isolated system of one neutral sulfur atom and one neutral lead atom, lowest electronic state found, classical scattering by the repulsive part of the potential, Pb striking S at rest, by laboratory energy; scalar-relativistic r2SCAN (remark: not checked against measurements); nuclear stopping cross section (at 746 eV) 776 eV Å²; nuclear stopping cross section (at 2239 eV) 1430 eV Å²; nuclear stopping cross section (at 7463 eV) 2570 eV Å²; nuclear stopping cross section (at 22389 eV) 3910 eV Å²
isolated system of one neutral copper atom and one neutral strontium atom, lowest electronic state found, classical scattering by the repulsive part of the potential, Cu striking Sr at rest, by laboratory energy; scalar-relativistic r2SCAN (remark: not checked against measurements); nuclear stopping cross section (at 173 eV) 323 eV Å²; nuclear stopping cross section (at 518 eV) 607 eV Å²; nuclear stopping cross section (at 1725 eV) 1150 eV Å²; nuclear stopping cross section (at 5176 eV) 1810 eV Å²
isolated system of one neutral manganese atom and one neutral xenon atom, lowest electronic state found, classical scattering by the repulsive part of the potential, Mn striking Xe at rest, by laboratory energy; scalar-relativistic r2SCAN (remark: not checked against measurements); nuclear stopping cross section (at 142 eV) 274 eV Å²; nuclear stopping cross section (at 426 eV) 505 eV Å²; nuclear stopping cross section (at 1418 eV) 889 eV Å²; nuclear stopping cross section (at 4255 eV) 1400 eV Å²
an isolated pair of neutral Ar and Pb atoms, lowest electronic state found, classical scattering by the repulsive part of the potential, Ar striking Pb at rest, by laboratory energy; scalar-relativistic r2SCAN (remark: not checked against measurements); nuclear stopping cross section (at 119 eV) 159 eV Å²; nuclear stopping cross section (at 358 eV) 286 eV Å²; nuclear stopping cross section (at 1193 eV) 507 eV Å²; nuclear stopping cross section (at 3578 eV) 778 eV Å²
isolated system of one neutral copper atom and one neutral cadmium atom, lowest electronic state found, classical scattering by the repulsive part of the potential, Cu striking Cd at rest, by laboratory energy; scalar-relativistic r2SCAN (remark: not checked against measurements); nuclear stopping cross section (at 157 eV) 314 eV Å²; nuclear stopping cross section (at 470 eV) 594 eV Å²; nuclear stopping cross section (at 1565 eV) 1070 eV Å²; nuclear stopping cross section (at 4696 eV) 1720 eV Å²
isolated system of one neutral palladium atom and one neutral osmium atom, lowest electronic state found, classical scattering by the repulsive part of the potential, Pd striking Os at rest, by laboratory energy; scalar-relativistic r2SCAN (remark: not checked against measurements); nuclear stopping cross section (at 156 eV) 357 eV Å²; nuclear stopping cross section (at 468 eV) 721 eV Å²; nuclear stopping cross section (at 1559 eV) 1440 eV Å²; nuclear stopping cross section (at 4678 eV) 2460 eV Å²
isolated system of one neutral chlorine atom and one neutral arsenic atom, lowest electronic state found, classical scattering by the repulsive part of the potential, As striking Cl at rest, by laboratory energy; scalar-relativistic r2SCAN (remark: not checked against measurements); nuclear stopping cross section (at 311 eV) 498 eV Å²; nuclear stopping cross section (at 934 eV) 865 eV Å²; nuclear stopping cross section (at 3113 eV) 1430 eV Å²; nuclear stopping cross section (at 9340 eV) 2070 eV Å²
isolated system of one neutral technetium atom and one neutral iodine atom, lowest electronic state found, classical scattering by the repulsive part of the potential, I striking Tc at rest, by laboratory energy; scalar-relativistic r2SCAN (remark: not checked against measurements); nuclear stopping cross section (at 230 eV) 627 eV Å²; nuclear stopping cross section (at 689 eV) 1200 eV Å²; nuclear stopping cross section (at 2296 eV) 2200 eV Å²; nuclear stopping cross section (at 6889 eV) 3580 eV Å²
an isolated pair of neutral B and Cs atoms, lowest electronic state found, classical scattering by the repulsive part of the potential, B striking Cs at rest, by laboratory energy; scalar-relativistic r2SCAN (remark: not checked against measurements; the basis may hold a barely bound electron too tightly); nuclear stopping cross section (at 1081 eV) 111 eV Å²; nuclear stopping cross section (at 3244 eV) 139 eV Å²
isolated system of one neutral magnesium atom and one neutral argon atom, lowest electronic state found, classical scattering by the repulsive part of the potential, Mg striking Ar at rest, by laboratory energy; scalar-relativistic r2SCAN (remark: not checked against measurements); nuclear stopping cross section (at 161 eV) 236 eV Å²; nuclear stopping cross section (at 483 eV) 355 eV Å²; nuclear stopping cross section (at 1608 eV) 534 eV Å²; nuclear stopping cross section (at 4825 eV) 651 eV Å²
isolated system of one neutral argon atom and one neutral tin atom, lowest electronic state found, classical scattering by the repulsive part of the potential, Sn striking Ar at rest, by laboratory energy; scalar-relativistic r2SCAN (remark: not checked against measurements); nuclear stopping cross section (at 397 eV) 685 eV Å²; nuclear stopping cross section (at 1191 eV) 1200 eV Å²; nuclear stopping cross section (at 3972 eV) 2070 eV Å²; nuclear stopping cross section (at 11915 eV) 3030 eV Å²
isolated system of one neutral lithium atom and one neutral calcium atom, lowest electronic state found, classical scattering by the repulsive part of the potential, Li striking Ca at rest, by laboratory energy; scalar-relativistic r2SCAN (remark: not checked against measurements); nuclear stopping cross section (at 117 eV) 51.0 eV Å²; nuclear stopping cross section (at 352 eV) 67.6 eV Å²; nuclear stopping cross section (at 1173 eV) 85.1 eV Å²; nuclear stopping cross section (at 3519 eV) 85.1 eV Å²
an isolated pair of neutral Se and Ru atoms, lowest electronic state found, classical scattering by the repulsive part of the potential, Ru striking Se at rest, by laboratory energy; scalar-relativistic r2SCAN (remark: not checked against measurements); nuclear stopping cross section (at 228 eV) 499 eV Å²; nuclear stopping cross section (at 684 eV) 972 eV Å²; nuclear stopping cross section (at 2280 eV) 1760 eV Å²; nuclear stopping cross section (at 6840 eV) 2790 eV Å²
isolated system of one neutral cesium atom and one neutral bismuth atom, lowest electronic state found, classical scattering by the repulsive part of the potential, Bi striking Cs at rest, by laboratory energy; scalar-relativistic r2SCAN (remark: not checked against measurements); nuclear stopping cross section (at 257 eV) 820 eV Å²; nuclear stopping cross section (at 772 eV) 1550 eV Å²; nuclear stopping cross section (at 2572 eV) 2960 eV Å²; nuclear stopping cross section (at 7717 eV) 4900 eV Å²
isolated system of one neutral magnesium atom and one neutral bromine atom, lowest electronic state found, classical scattering by the repulsive part of the potential, Mg striking Br at rest, by laboratory energy; scalar-relativistic r2SCAN (remark: not checked against measurements; the basis may hold a barely bound electron too tightly); nuclear stopping cross section (at 391 eV) 262 eV Å²; nuclear stopping cross section (at 1304 eV) 435 eV Å²; nuclear stopping cross section (at 3913 eV) 592 eV Å²
an isolated pair of neutral Ar and Ni atoms, lowest electronic state found, classical scattering by the repulsive part of the potential, Ni striking Ar at rest, by laboratory energy; scalar-relativistic r2SCAN (remark: not checked against measurements); nuclear stopping cross section (at 247 eV) 357 eV Å²; nuclear stopping cross section (at 741 eV) 643 eV Å²; nuclear stopping cross section (at 2469 eV) 1150 eV Å²; nuclear stopping cross section (at 7408 eV) 1660 eV Å²